First-principles data

PtZn₃ [P6̄m2, hexagonal]
functional: GGA-PBEsol
elastic stiffness constant C13: 100.0 GPa
elastic stiffness constant C33: 210.8 GPa
elastic stiffness constant C44: 45.41 GPa
unscreened plasma energy averaged over polarisation directions: 7.002 eV
ħω_p,ab: 6.443 eV
c-axis unscreened plasma energy: 8.004 eV

CaGeTe₂ [R3̄m, rhombohedral]
functional: GGA-PBEsol
elastic stiffness constant C13: 34.95 GPa
elastic stiffness constant C33: 77.47 GPa
elastic stiffness constant C44: 43.19 GPa
isotropic Poisson ratio (VRH): 0.238
polycrystalline longitudinal sound velocity: 4.029 km/s
transverse wave speed c_T in a polycrystalline solid: 2.361 km/s

Hf₂MoIn [P4/mmm, tetragonal]
functional: GGA-PBEsol
elastic stiffness constant C13: 104.5 GPa
elastic stiffness constant C33: 156.1 GPa
elastic stiffness constant C44: 69.86 GPa
unscreened plasma energy averaged over polarisation directions: 4.102 eV
ħω_p,ab: 4.274 eV
c-axis unscreened plasma energy: 3.732 eV

ordered Ga₀.₄Al₀.₆As [R3m, rhombohedral]
functional: GGA-PBEsol
elastic stiffness constant C13: 35.84 GPa
elastic stiffness constant C33: 141.5 GPa
elastic stiffness constant C44: 36.10 GPa
isotropic Poisson ratio (VRH): 0.258
Vickers hardness (empirical model): 6.185 GPa
polycrystalline longitudinal sound velocity: 5.382 km/s

SrZnO₂ [P3₁21, trigonal]
functional: BEEF-vdW
elastic stiffness constant C13: 61.08 GPa
elastic stiffness constant C33: 119.5 GPa
elastic stiffness constant C44: 28.46 GPa
isotropic Poisson ratio (VRH): 0.358
polycrystalline longitudinal sound velocity: 5.107 km/s
transverse wave speed c_T in a polycrystalline solid: 2.400 km/s

Be4CdTe5 [I-4m2]
functional: r²SCAN
elastic stiffness constant C13: 39.36 GPa
elastic stiffness constant C33: 92.34 GPa
elastic stiffness constant C44: 38.14 GPa
isotropic Poisson ratio (VRH): 0.254
polycrystalline longitudinal sound velocity: 4.338 km/s
transverse wave speed c_T in a polycrystalline solid: 2.491 km/s

CuGa₃P₂Se₂ [P4̄m2, tetragonal]
functional: GGA-PBEsol
elastic stiffness constant C13: 60.16 GPa
elastic stiffness constant C33: 113.5 GPa
elastic stiffness constant C44: 50.75 GPa
isotropic Poisson ratio (VRH): 0.282
polycrystalline longitudinal sound velocity: 5.154 km/s
transverse wave speed c_T in a polycrystalline solid: 2.838 km/s

CsRbSn₂O₃ [R3̄m, rhombohedral]
functional: GGA-PBEsol
elastic stiffness constant C13: 3.93 GPa
elastic stiffness constant C33: 32.65 GPa
elastic stiffness constant C44: 13.16 GPa
isotropic Poisson ratio (VRH): 0.182
polycrystalline longitudinal sound velocity: 3.217 km/s
transverse wave speed c_T in a polycrystalline solid: 2.005 km/s

Zr₂BTe [R3̄m, rhombohedral]
functional: GGA-PBEsol
elastic stiffness constant C13: 79.62 GPa
elastic stiffness constant C33: 225.6 GPa
elastic stiffness constant C44: 93.75 GPa
unscreened plasma energy averaged over polarisation directions: 4.028 eV
ħω_p,ab: 4.799 eV
c-axis unscreened plasma energy: 1.614 eV

BaMgTe₂ [R3̄m, rhombohedral]
functional: GGA-PBEsol
elastic stiffness constant C13: 29.14 GPa
elastic stiffness constant C33: 65.51 GPa
elastic stiffness constant C44: 23.38 GPa
isotropic Poisson ratio (VRH): 0.299
polycrystalline longitudinal sound velocity: 3.506 km/s
transverse wave speed c_T in a polycrystalline solid: 1.877 km/s

BGa₂As₂Sb [P3m1, trigonal]
functional: GGA-PBEsol
elastic stiffness constant C13: 33.48 GPa
elastic stiffness constant C33: 175.2 GPa
elastic stiffness constant C44: 44.72 GPa
isotropic Poisson ratio (VRH): 0.226
Vickers hardness (empirical model): 7.888 GPa
polycrystalline longitudinal sound velocity: 5.156 km/s

KVF₂Cl₂ [P4/mmm, tetragonal]
functional: GGA-PBEsol
elastic stiffness constant C13: 17.48 GPa
elastic stiffness constant C33: 83.27 GPa
elastic stiffness constant C44: 16.08 GPa
largest atomic spin magnetic moment: 1.587 μ_B
isotropic Poisson ratio (VRH): 0.287
polycrystalline longitudinal sound velocity: 5.658 km/s